Simulation summary

| Compound | Symmetry | Case | Method | Remark | Result |
|---|---|---|---|---|---|
| amorphous indium-zinc oxide (1:5 In:Zn) | - | Zn atom (neighbours O at 2.03, 2.06, 2.14 and 2.16 Å; H at 1.64 Å; nearest metal Zn at 2.62 Å; 1.64 Å from the defect) at interstitial H (charge -1; as H on metal; nearest metals Zn at 1.6 Å, Zn at 1.7 Å, Zn at 2.7 Å, Zn at 2.7 Å and Zn at 2.8 Å) | DFT-r2SCAN | such values missed their lab check; a learned potential made the glass; usually not the lowest form at this charge | C_Q (e²qQ/h) of ⁶⁷Zn 29.4 MHz; EFG tensor asymmetry 0.43 |
| one Cs atom on free-standing pristine monolayer 1T-HfSe2 | - | - | rev-vdW-DF2 on r2SCAN+rVV10 geometries | the same calculation in r2SCAN+rVV10 missed its lab check | E_b at the lowest-energy site, relative to the free atom (positive = bound) 2.70 eV |
| interstitial oxygen in low-density amorphous InGaZnO4 (4.75 g/cm³) | - | site forming a peroxide in charge state 0, one O bonded to Ga (1.91 Å) and Zn (2.03 Å), the other to Ga (1.89 Å) and Zn (2.20 Å) | HSE06 (relaxed in HSE06) | a learned potential made the glass; not checked against measurements, and a related check on crystals missed; one site in one model; a lower form of another sort isn't counted | charge-state transition level (0/−1) under the CBM 0.57 eV; charge-state transition level (−1/−2) under the CBM 1.47 eV; charge-state transition level (0/−1) referenced to the VBM 2.20 eV; charge-state transition level (−1/−2) referenced to the VBM 1.29 eV |
| gas-phase dissociative ionization e⁻ + AlMe(vinyl) → AlMe + C2H3⁺ + 2 e⁻ | - | - | CCSD(T)//ωB97X-D3(BJ) | not checked against measurements | 0 K thermochemical threshold energy 10.82 eV |
| TiBr4 on Al-terminated Al3Ti(110) | - | - | optB88-vdW//rev-vdW-DF2 | the same calculation in rev-vdW-DF2 missed its lab check on binding energies; the program warned about an electronic state | free energy of adsorption with harmonic vibrational contributions at 200 °C and 10 Pa -0.95 eV; free energy of adsorption with harmonic vibrational contributions at 300 °C and 10 Pa -0.68 eV; free energy of adsorption with harmonic vibrational contributions at 400 °C and 10 Pa -0.41 eV |
| Zr7P4 | C2/m | structure optimized with r2SCAN, axes chosen so that a > c > b | PBEsol + Boltzmann transport with a constant relaxation time | the same calculation in r2SCAN missed its lab check on Hall coefficients for a constant mean free path; the mean Hall coefficient's sign depends on the scattering that is assumed; so anisotropic that a polycrystal's value can lie far from the mean | low-field ordinary Hall constant at 295 K, averaged over field directions (positive if hole-like) 3.00 ×10⁻¹⁰ m³/C |
| amorphous indium-zinc oxide (5:1 In:Zn) | - | O atom (of a hydroxyl; neighbours In at 2.10 Å (which has 5 O), In at 2.23 Å (5 O), In at 2.30 Å (5 O); H at 0.974 Å; 0.97 Å from the defect) at interstitial H (charge -1; as a hydroxyl; nearest metals In at 2.4 Å, In at 2.7 Å, In at 2.7 Å, In at 2.7 Å and In at 2.8 Å) | HSE06 ΔSCF on r2SCAN geometries | a learned potential made the glass; it may ionize in a larger cell; metals trap two of the electrons, and in HSE06 such forms are almost never as stable as charge +1; without the cell's charged background, about 0.2 eV higher per unit of positive charge | O 1s core-level shift (CLS) from the mean O binding energy in the pristine film 1.31 eV |
| substitutional O at a site 1.2 Å below the Rh(110) surface | - | O moves off-site on relaxation | r2SCAN+rVV10 on rescaled rev-vdW-DF2 geometries | the same calculation in rev-vdW-DF2 missed its lab check on pure metals; metastable, as the impurity lies lower away from the site | O-for-Rh substitutional energy with μ(O) = E(H2O, gas) − E(H2, gas) and μ(Rh) = E(solid Rh) per atom 1.57 eV; energy of the impurity at this site relative to the same kind of site 5.2 Å deep (negative means more stable here) -1.93 eV |
| In7Pt3 | Im-3m | structure optimized with r2SCAN | DFT-HSE06 | - | product of bulk resistivity and electron mean free path, ρ₀λ, for constant mean free path 21.1 ×10⁻¹⁶ Ω m² |
| an isolated pair of neutral F and Zn atoms | - | lowest electronic state found, classical scattering by the repulsive part of the potential, by centre-of-mass energy | scalar-relativistic CCSD(T) | not checked against measurements | σ_m at 100 eV 2.45 Å²; σ_m at 300 eV 1.40 Å²; σ_m at 1000 eV 0.665 Å²; σ_m at 3000 eV 0.306 Å² |
| monoclinic HfO2(001)/amorphous SiO2 stack | - | O atom (bonded to 1 Si at 1.67 Å and 2 Hf at 2.10 to 2.11 Å; 2.3 Å from the defect's centre; 0.3 Å into the monoclinic HfO2 from the interface) at an O vacancy (charge +1; spin moment 1 μB; 2.6 Å into the monoclinic HfO2 from the interface) in a stack | HSE06 ΔSCF | atoms' shifts narrowly missed their lab check; one small model of the interface; the mean of any spin-split line | O 1s CLS vs. the same atom with the defect absent 0.67 eV |
| an O vacancy with added H near the interface of amorphous Al2O3 on amorphous InGa3Zn2O8 | - | 2.6 Å into the amorphous InGa3Zn2O8 from interface 1 | HISS | one site in one model; shallow levels aren't counted; the passivant doesn't stay bonded at the defect; includes a wider rearrangement of the stack | equilibrium trap charge state with E_F at E_v of a-InGa3Zn2O8 3 e; stable charge state at the CBM of amorphous InGa3Zn2O8 1 e |
| O adatom on clean Ru(10-10) | - | θ = 1.09 nm⁻² | r2SCAN+rVV10 | - | substrate deformation energy E_def,sub 0.09 eV; interaction energy of the strained adsorbate and surface in the distortion/interaction analysis -5.86 eV; ΔE_c,nl on adsorption (nonlocal dispersion term) -0.12 eV; ΔZPE of adsorption 0.07 eV; highest adsorbate harmonic frequency 559 cm⁻¹ |
| amorphous Si3N4 with 4.3×10¹⁴ cm⁻² NH2 and 4.3×10¹⁴ cm⁻² NH | - | reaction [C5H7O2]* + HfCpCl3 → Cl* + [C5H7O2]Hf(C5H5)Cl2 (HfCpCl3 = trichloro(cyclopentadienyl)hafnium) at a full inhibitor layer of acetylacetone (enol) (bound by Hacac + NH2* → C5H7O2* + NH3; 3.4 per nm²), less one molecule per cell,, supercell area 1.16 nm², p_gas = 10 Pa | transition-state theory on HSE06-D3(BJ)//r2SCAN+rVV10 | not checked against measurements; its edge-sharing tetrahedra may be unusually reactive; one patch of a glass that a learned potential made; the slab has a lower form; with estimated vibrations | log10 of the forward rate constant from the adsorbed state (s⁻¹) at 250 °C -9.7 |
| Σ3 (110) twist grain boundary in L12 Al3Sc | - | - | DFT-r2SCAN | not checked against measurements | γ_GB 1.082 J/m^2; area-normalised excess volume 0.46 Å |
| gaseous TiCp2HCl | - | - | PBE0-D3(BJ) | - | dipole moment of the molecule, μ 3.58 D; E_HOMO -6.60 eV; calculated HOMO-LUMO separation 4.76 eV; ZPE 471.4 kJ/mol; standard molar entropy at 298 K 432 J/(mol K); harmonic wavenumber of the most intense infrared absorption 817 cm⁻¹ |
| bare (111)-oriented copper surface | - | surface Cu atom (bonded to 9 Cu, and to P of the adsorbate; 0.1 Å above the adsorbate-free surface's top heavy atom) beside reacted PCl3 (split into P (on Cu) and 3 × Cl (on Cu)), θ = 1.14 nm⁻² | r2SCAN+rVV10 | other products may be lower | smallest bonded Cu–Cu distance 2.51 Å; longest Cu–Cu bond 2.59 Å; distance from surface Cu to the bonded P atom of the adsorbate 2.34 Å |
| amorphous Si:H at 10 at.% H concentration (cell composition H12Si108) | - | reaction Si-Si + H2O → Si-OH + H-Si of one molecule with one Si-Si bond, at one 2.43 Å bond picked for a low transition state and for a low product, with the attacked Si bonded to 4 Si, and the leaving Si to 4 Si at angles of 62°, 91° and 119° to the bond | rev-vdW-DF2 on r2SCAN+rVV10 geometries | barely checked against measurements; a learned potential made the glass; some cells of the glass have a lower form; probably about 0.2 eV too low, to judge by coupled cluster on molecules; the highest of 2 saddles | E_TS (vs. free gas + empty glass) 0.78 eV |
| unsupported (101) nanosheet comprising 8 cationic layers of orthorhombic Pca21-ZrO2 | - | polarization along c, H2O adsorbed on both sides, 4 per side per 37 Å² surface cell | r2SCAN+rVV10 | not checked against measurements; it may have no barrier to the lower form; only metastable | ⟨d(M–OH)⟩ for μ_3-OH on the P+ face 2.29 Å; mean Bader charge on OH bonded to 3 cations at the positive polar face -0.70 e; mean Bader charge of H2O bound to no cations (at the polarization's positive face) -0.02 e; average bond length of H2O coordinated to 1 cation on the positively polarized surface 2.31 Å; average Bader charge of H2O coordinated to 1 cation on the positively polarized surface -0.02 e |
| a-InGaZnO (In:Ga:Zn = 10:1:1) | - | random O atom, defects: none | r2SCAN with half a core hole | such values missed their lab check; a learned potential made the glass | O K-edge absorption onset averaged over the 5 sites bonded to 3 In and 1 Ga (0.25 Mb threshold, 1 eV broadening, calibrated to the measured ZnO peak) 531.83 eV; O K-edge absorption onset averaged over the 4 sites bonded to 3 In and 1 Zn (0.25 Mb threshold, 1 eV broadening, calibrated to the measured ZnO peak) 531.47 eV; photon energy at which the O K-edge absorption cross-section rises to 0.25 Mb (mean of the 8 sites where the absorber is bonded to 4 In, 1 eV broadening, calibrated on the experimental ZnO peak) 531.27 eV; center of gravity of the O K-edge absorption from 528 to 548 eV (mean of 32 sites, 1 eV broadening, energy scale calibrated to the measured ZnO peak) 538.44 eV; O K-edge NEXAFS centroid position over 528–548 eV, lowest among 32 sites, after broadening by 1 eV and aligning to the peak measured for ZnO 537.79 eV; O K-edge absorption centroid (528–548 eV, 1 eV broadening, calibrated to the measured ZnO peak, maximum over 32 sites) 539.04 eV |
| bond-breaking step that turns adsorbed AlH2Cl into adsorbed AlHCl plus hydrogen adatom on Al/Rh-terminated RhAl(110) | - | - | harmonic transition-state theory on rev-vdW-DF2 | this method missed its lab check on barriers; a bond is so stretched that an adsorbate may be little more than its pieces; an earlier saddle may be higher | log10 of the backward rate constant in site⁻¹ s⁻¹ at 300 °C and unit coverages 11.7 |
| bare (110) face of RuAl | - | surface Al atom (bonded to 6 Ru and 3 Al, and to O of the adsorbate; 0.1 Å above the adsorbate-free surface's top heavy atom) beside intact adsorbed SO2, θ = 1.00 nm⁻² | RPBE ΔSCF on r2SCAN+rVV10 geometries | its lab check passed, but had no case like this | Al 2p3/2 CLS relative to the substrate component 0.66 eV |
| gaseous SnCl2(CO) | - | - | PBE0-D3(BJ) | - | dipole moment of the molecule, μ 3.47 D; E_HOMO -7.79 eV; calculated HOMO-LUMO separation 5.41 eV; ZPE 21.8 kJ/mol; standard molar entropy at 298 K 385 J/(mol K); harmonic wavenumber of the most intense infrared absorption 326 cm⁻¹ |
| Ir | Fm-3m | Cl migration by the interstitial mechanism, under 1 bar of Cl2, as if the solution stayed dilute and no compound formed | r2SCAN + harmonic transition-state theory | not checked against measurements; the small cell strains the interstitial, raising its energy; the small cell strains the saddle, raising its energy | log10 permeability in atoms/(m·s) at 100 °C -123.1; log10 permeability in atoms/(m·s) at 400 °C -60.5; log10 permeability in atoms/(m·s) at 800 °C -31.4 |
| diamond cubic Si | Fd-3m | interstitial Fe, charge +1, spin 3/2, about C3v symmetry, nucleus: Si with 4 Si at 2.33 to 2.35 Å, 4.8 Å from the atom with the most spin | DFT-HSE06 | the isotropic part lacks core polarization | Si-29 contact hyperfine constant -5.86 MHz; anisotropic ²⁹Si hyperfine constant b (A∥ = a + 2b) -1.13 MHz |
| gaseous SnCl3(O2CH) | - | - | PBE0-D3(BJ) | - | d_min(Sn-Cl), central atom to ligand 2.292 Å; r_max(Sn–Cl), central atom to ligand 2.307 Å; d_min(Sn-O), central atom to ligand 2.105 Å; r_max(Sn–O), central atom to ligand 2.305 Å; q_IAO of the central Sn 1.43 e; QTAIM atomic charge q(Sn) at the central atom 2.20 e |
| gas-phase dissociation n-C3F7OCH3 → C2F5 + CH3OCF2 | - | parent molecule: heptafluoropropyl methyl ether | PBE0-D3(BJ)//ωB97X-D3(BJ) | not checked against measurements | bond dissociation energy at 0 K 3.64 eV |
| the gas-phase dissociation Ta(NtBu)F2⁺ → TaF2 + NtBu⁺ (rearranged) | - | - | ωB97M-V//ωB97X-D3(BJ) | not checked against measurements; a ground state's spin is unsure | energy change on dissociation at 0 K 4.05 eV |
| the reaction SiH3Br* → SiH3* + Br* on Si-terminated hexagonal MoSi2(10-11) | - | - | harmonic transition-state theory on optB88-vdW//rev-vdW-DF2 | the same calculation in rev-vdW-DF2 missed its lab check on barriers; the saddle is mainly another motion than the bond's breaking; further bonds break past the saddle | log10 k_fwd (s⁻¹) at 200 °C 9.4; log10 k_fwd (s⁻¹) at 300 °C 9.9; log10 k_fwd (s⁻¹) at 400 °C 10.1; reactive sticking coefficient at 300 °C (log10) -1.7 |
| amorphous Si2N2O with NH2, OH and NH surface densities of 1.7, 3.4 and 3.4 nm⁻², respectively | - | etch step (*NH)2(*O)Si(OH) + HF(g) → (*NH)2SiF(OH) + *OH (HF breaking the Si-O back bond, with a neighbouring group of the surface as the proton's relay), site: Si, initial bonds: O 1.62 Å, O 1.66 Å, N 1.70 Å, N 1.73 Å, bond broken: 1.66 Å, cell area: 1.18 nm² | HSE06-D3(BJ)//r2SCAN+rVV10 | one patch of a glass that a learned potential made; one site of one small amorphous model; the saddle covers only a later part of the step; the surface is metastable, as it has a lower form | calculated E_gap (thin slab, incl. surface states, TS) 5.13 eV |
| hydroxylated (0001) surface of α-Al2O3 with a bridging OH density of 15.3 nm⁻² | - | surface O atom (bonded to 2 H and 2 Al; donating an H bond to I, donating 2 H bonds to O; level with the adsorbate-free surface's top heavy atom) beside reacted HI (split into I (with no bond to the surface) and H (on O)), θ = 0.73 nm⁻² | r2SCAN+rVV10 | other products may be lower | shortest O–H bond length 1.00 Å; length of the longest oxygen–hydrogen bond 1.03 Å; shortest O–Al bond length 1.90 Å; length of the longest oxygen–aluminum bond 2.11 Å; d_min(H···O) as H-bond donor 1.96 Å; H···I distance as donor D in D–H···I 2.19 Å |
| gaseous B(CO) | - | name: carbonylboron | ωB97M-V//ωB97X-D3(BJ) | - | lowest-energy spin multiplicity 4 |